Computed values

At the r2SCAN level, Zr2Nb3N6 in P6_3/mcm, no. 193 shows a bulk modulus of 261 GPa.

At the r2SCAN level, Fe8Pt in I4/mmm shows a bulk modulus of 188 GPa.

According to r2SCAN+U+rVV10, cobalt talc (Co3Si4O10(OH)2) in P-1, no. 2 has a bulk modulus of 59 GPa.

At the r2SCAN+rVV10 level, ordered Mg0.75Zn0.25Te in I-42m, no. 121 shows a bulk modulus of 42 GPa.

According to PBEsol, RbHf3N4 in P63mc has a bulk modulus of 157 GPa.

At the LDA level, Hf2Cd2N in P-3m1, no. 164 shows a bulk modulus of 134 GPa.

According to r2SCAN, NiZn2 in P-3m1, no. 164 has a bulk modulus of 145 GPa.

According to r2SCAN, Ta2CoNiGe2 in Pmn2_1, no. 31 has a bulk modulus of 216 GPa.

At the r2SCAN level, Sm4Re3Al5 in C222_1, no. 20 shows a bulk modulus of 106 GPa.

At the r2SCAN level, IrCu in R-3m, no. 166 shows a bulk modulus of 254 GPa.

According to r2SCAN, Nb3Sb4Te3 in Im-3m, no. 229 has a bulk modulus of 95 GPa.

At the PBEsol level, Sc2InN in P6_3/mmc, no. 194 shows a bulk modulus of 108 GPa.

At the r2SCAN+rVV10 level, In4TiSe4S4 in R3m, no. 160 shows a bulk modulus of 57 GPa.

At the r2SCAN+U level, CuRu2O6 in Immm, no. 71 shows a bulk modulus of 197 GPa.

At the r2SCAN level, Zn2GeSiP4 in I-4 shows a bulk modulus of 89 GPa.

According to r2SCAN+rVV10, ordered Hg0.5Cd0.5Te0.5Se0.5 in R3m, no. 160 has a bulk modulus of 48 GPa.

According to r2SCAN+rVV10, ordered Ba0.625Ca0.375Te in R-3m, no. 166 has a bulk modulus of 35 GPa.

According to r2SCAN, RhGe in P2_1/c, no. 14 has a bulk modulus of 174 GPa.

At the r2SCAN+rVV10 level, Mg3Al2Si3N8 in P2_1, no. 4 shows a bulk modulus of 194 GPa.

At the r2SCAN level, Ti3Cd2B4 in P-3m1, no. 164 shows a bulk modulus of 146 GPa.

At the r2SCAN level, LiSr3Ca2YMg11N12 in Cm shows a bulk modulus of 109 GPa.

According to r2SCAN, CoNi2 in P6_3/mmc, no. 194 has a bulk modulus of 220 GPa.

According to r2SCAN, NdCu4P2 in R-3m, no. 166 has a bulk modulus of 124 GPa.

According to r2SCAN, Ti2Ta3Ni13Te2 in P-4m2, no. 115 has a bulk modulus of 65 GPa.

At the r2SCAN+rVV10 level, KBiTe2 in R-3m, no. 166 shows a bulk modulus of 30 GPa.

According to r2SCAN, ordered Ga0.25Al0.75N in P6_3mc, no. 186 has a bulk modulus of 207 GPa.

According to r2SCAN, Mn3Rh4PdAgIn3 in P4/nmm, no. 129 has a bulk modulus of 141 GPa.

At the r2SCAN level, Ca11Al14O32 in C2, no. 5 shows a bulk modulus of 98 GPa.

At the r2SCAN level, SrSc3Os2Ge in P4/nmm, no. 129 shows a bulk modulus of 86 GPa.

At the PBEsol level, Ti2Rh3GeSb3 in P3m1 shows a bulk modulus of 143 GPa.

According to r2SCAN+rVV10, Na2Hf(BO3)2 in R-3, no. 148 has a bulk modulus of 92 GPa.

At the r2SCAN level, ScIn2Te4 in Cmmm, no. 65 shows a bulk modulus of 37 GPa.